Computed values

crystal  space group  case  functional  remark  result
WRh₂Co  Amm2, orthorhombic  Al replacing Co (AlCo), site fraction 1/8  r²SCAN  -  DOS within ~0.4 eV of E_F 0.576 states/eV per atom; spin polarisation near the Fermi level 5.79 %; total spin magnetic moment of the cell 8.489 μ_B; largest local spin magnetic moment μ_spin 1.560 μ_B
BeZnTe₂  P3m1, trigonal  (112̄0) surface, 10.3-Å-thick slab  r²SCAN  -  ionisation energy 5.51 eV
Ta2O5  Cmmm  Gd substituting for Ta, 1 in 12  r²SCAN  doubtful: it includes the strain energy of another functional's geometry  energy of substitution 4.32 eV
In₂Ga₂S₃Te  P3m1, trigonal  neutral In vacancy (VIn) (site 1 of 2), 32-atom host supercell, chemical potentials taken from the elemental phases  SevenNet-0 (machine-learned potential)  doubtful: it includes the strain energy of another functional's geometry  formation enthalpy 2.77 eV